Task: estimate the r2SCAN result for Zr2Mn2YLi3N6 (P3m1, trigonal).
Answer: maximum on-site magnetic moment 3.56 μ_B, saturation magnetization 0.00 T and magnetic energy difference ΔE = E_other − EFM (lowest-energy other order) -327 meV per magnetic atom

Q: What does r2SCAN give for Sn2InV9 (P-3c1, trigonal)?
A: The maximum on-site magnetic moment is 1.58 μ_B, the saturation magnetization is 0.00 T, the absolute spin polarisation at the Fermi level is 0.00 % and the magnetic energy difference ΔE = E_other − EFM (lowest-energy other order) is -79 meV per magnetic atom.

Task: estimate the r²SCAN+U result for ZrAlMnO5 (Pbam, orthorhombic).
Answer: maximum on-site magnetic moment 3.27 μ_B, saturation magnetization 0.00 T and magnetic energy difference ΔE = E_other − EFM (lowest-energy other order) -18 meV per magnetic atom

Q: What does r2SCAN give for BiMnSiO5 (C2/c)?
A: The maximum on-site magnetic moment is 3.17 μ_B, the saturation magnetization is 0.00 T and the magnetic energy difference ΔE = E_other − EFM (lowest-energy other order) is -4 meV per magnetic atom.

Task: estimate the r²SCAN+rVV10 result for CrBi2SbS6 (P2_1/m, monoclinic) (remark: the magnetic order is undecided).
Answer: maximum on-site magnetic moment 2.78 μ_B, saturation magnetization 0.16 T and magnetic energy difference ΔE = E_other − EFM (lowest-energy other order) 0.0 meV per magnetic atom

Q: What does r2SCAN give for RuO2 (Pa-3, cubic)?
A: The maximum on-site magnetic moment is 0.57 μ_B, the saturation magnetization is 0.00 T, the absolute spin polarisation at the Fermi level is 0.00 % and the magnetic energy difference ΔE = E_other − EFM (lowest-energy other order) is -6 meV per magnetic atom.

Q: What does r²SCAN+rVV10 give for CrSn3P4 (P-1)?
A: The maximum on-site magnetic moment is 1.80 μ_B, the saturation magnetization is 0.00 T, the absolute spin polarisation at the Fermi level is 0.00 % and the magnetic energy difference ΔE = E_other − EFM (lowest-energy other order) is -22.6 meV per magnetic atom.

Task: estimate the r²SCAN+rVV10 result for Cu2P2O7 (P-1, triclinic).
Answer: maximum on-site magnetic moment 0.72 μ_B, saturation magnetization 0.00 T and magnetic energy difference ΔE = E_other − EFM (lowest-energy other order) -11 meV per magnetic atom

Task: estimate the r²SCAN+rVV10 result for YBiIrO5 (Pnma) (remark: the magnetic order is undecided).
Answer: maximum on-site magnetic moment 0.06 μ_B, saturation magnetization 0.01 T, absolute spin polarisation at the Fermi level 14 % and magnetic energy difference ΔE = E_other − EFM (lowest-energy other order) 2 meV per magnetic atom

Task: estimate the r²SCAN+rVV10 result for MnGaAlTe4 (P-1).
Answer: maximum on-site magnetic moment 4.30 μ_B, saturation magnetization 0.00 T and magnetic energy difference ΔE = E_other − EFM (lowest-energy other order) -101 meV per magnetic atom

Task: estimate the r2SCAN result for Co2CuAl3 (P4/mmm).
Answer: maximum on-site magnetic moment 0.71 μ_B, saturation magnetization 0.00 T, absolute spin polarisation at the Fermi level 0.00 % and magnetic energy difference ΔE = E_other − EFM (lowest-energy other order) -6 meV per magnetic atom

Q: What does r²SCAN+U+rVV10 give for Cr2AuSbO4 (R-3m, rhombohedral) (remark: the magnetic order is undecided)?
A: The maximum on-site magnetic moment is 2.49 μ_B, the saturation magnetization is 0.00 T, the absolute spin polarisation at the Fermi level is 0.00 % and the magnetic energy difference ΔE = E_other − EFM (lowest-energy other order) is -1 meV per magnetic atom.

Q: What does r²SCAN+rVV10 give for V3Sc2Sb4 (P2_1/m, monoclinic)?
A: The maximum on-site magnetic moment is 2.26 μ_B, the saturation magnetization is 0.00 T and the absolute spin polarisation at the Fermi level is 0.00 %.

Q: What does r2SCAN give for MnCoSn4 (P4/mcc)?
A: The maximum on-site magnetic moment is 3.77 μ_B, the saturation magnetization is 0.00 T, the absolute spin polarisation at the Fermi level is 0.00 % and the magnetic energy difference ΔE = E_other − EFM (lowest-energy other order) is -36 meV per magnetic atom.

Task: estimate the r2SCAN result for Ag2IrWO6 (P-1) (remark: the magnetic order is undecided).
Answer: maximum on-site magnetic moment 0.09 μ_B, saturation magnetization 0.01 T and absolute spin polarisation at the Fermi level 8 %

Q: What does r²SCAN+U give for Ni3O4 (Cmmm, orthorhombic)?
A: The maximum on-site magnetic moment is 1.66 μ_B, the saturation magnetization is 0.00 T and the magnetic energy difference ΔE = E_other − EFM (lowest-energy other order) is -105.4 meV per magnetic atom.

Q: What does r²SCAN+U give for MoIn2O5 (P1, triclinic)?
A: The maximum on-site magnetic moment is 1.69 μ_B and the saturation magnetization is 0.23 T.

Task: estimate the r²SCAN+rVV10 result for FeLa2Te4 (P-1, triclinic).
Answer: maximum on-site magnetic moment 3.32 μ_B, saturation magnetization 0.00 T and magnetic energy difference ΔE = E_other − EFM (lowest-energy other order) -39 meV per magnetic atom

Task: estimate the r²SCAN+U result for PdFeKF6 (I4/mmm, tetragonal).
Answer: maximum on-site magnetic moment 4.02 μ_B, saturation magnetization 0.00 T and magnetic energy difference ΔE = E_other − EFM (lowest-energy other order) -212 meV per magnetic atom

Q: What does r²SCAN+U give for Ag2Fe2ZrO5 (P-1)?
A: The maximum on-site magnetic moment is 3.93 μ_B, the saturation magnetization is 0.03 T, the absolute spin polarisation at the Fermi level is 0.00 % and the magnetic energy difference ΔE = E_other − EFM (lowest-energy other order) is -165 meV per magnetic atom.

Q: What does r2SCAN give for Ni6GeSi (P4/mmm, tetragonal) (remark: the magnetic order is undecided)?
A: The maximum on-site magnetic moment is 0.05 μ_B, the saturation magnetization is 0.03 T, the absolute spin polarisation at the Fermi level is 34 % and the magnetic energy difference ΔE = E_other − EFM (lowest-energy other order) is 0.0 meV per magnetic atom.

Task: estimate the r²SCAN+U result for Cr2O5B (C2/c, monoclinic) (remark: the magnetic order is undecided).
Answer: maximum on-site magnetic moment 2.15 μ_B, saturation magnetization 0.81 T, absolute spin polarisation at the Fermi level 100 % and magnetic energy difference ΔE = E_other − EFM (lowest-energy other order) 3 meV per magnetic atom

Task: estimate the r²SCAN+rVV10 result for ZrMn3S5 (Cmcm, orthorhombic).
Answer: maximum on-site magnetic moment 4.21 μ_B, saturation magnetization 0.00 T and magnetic energy difference ΔE = E_other − EFM (lowest-energy other order) -82 meV per magnetic atom

Q: What does r²SCAN+U give for CoZnCa3O6 (Cc, monoclinic)?
A: The maximum on-site magnetic moment is 2.20 μ_B, the saturation magnetization is 0.00 T and the magnetic energy difference ΔE = E_other − EFM (lowest-energy other order) is -8 meV per magnetic atom.

Q: What does r²SCAN+U give for Ti4Mg11O16 (C2, monoclinic)?
A: The maximum on-site magnetic moment is 0.99 μ_B, the saturation magnetization is 0.00 T and the magnetic energy difference ΔE = E_other − EFM (lowest-energy other order) is -18 meV per magnetic atom.

Task: estimate the r2SCAN result for Gd4O5 (P-3m1, trigonal) (remark: the magnetic order is undecided).
Answer: maximum on-site magnetic moment 7.60 μ_B, saturation magnetization 0.31 T, absolute spin polarisation at the Fermi level 39 % and magnetic energy difference ΔE = E_other − EFM (lowest-energy other order) -6 meV per magnetic atom

Task: estimate the r2SCAN result for Nb3RuO10 (I4/mmm, tetragonal).
Answer: maximum on-site magnetic moment 1.03 μ_B, saturation magnetization 0.00 T and magnetic energy difference ΔE = E_other − EFM (lowest-energy other order) -27 meV per magnetic atom

Task: estimate the r2SCAN result for VHfCuO5 (P-1, triclinic).
Answer: maximum on-site magnetic moment 0.81 μ_B, saturation magnetization 0.00 T and absolute spin polarisation at the Fermi level 100 %

Q: What does r²SCAN+U give for Ge3MoO6 (P-1, triclinic)?
A: The maximum on-site magnetic moment is 1.06 μ_B, the saturation magnetization is 0.00 T and the magnetic energy difference ΔE = E_other − EFM (lowest-energy other order) is -48 meV per magnetic atom.

Task: estimate the r²SCAN+rVV10 result for Ti2Mg2Se5 (P2_1/m, monoclinic) (remark: the magnetic order is undecided).
Answer: maximum on-site magnetic moment 0.92 μ_B, saturation magnetization 0.12 T, absolute spin polarisation at the Fermi level 100 % and magnetic energy difference ΔE = E_other − EFM (lowest-energy other order) 1 meV per magnetic atom

Task: estimate the r2SCAN result for Fe3GdB2 (P6/mmm, hexagonal).
Answer: maximum on-site magnetic moment 7.31 μ_B, saturation magnetization 0.35 T, absolute spin polarisation at the Fermi level 55 % and magnetic energy difference ΔE = E_other − EFM (lowest-energy other order) -104 meV per magnetic atom

Q: What does r²SCAN+U give for SrLa2Fe2O7 (I4mm)?
A: The maximum on-site magnetic moment is 3.87 μ_B, the saturation magnetization is 0.00 T and the magnetic energy difference ΔE = E_other − EFM (lowest-energy other order) is -276 meV per magnetic atom.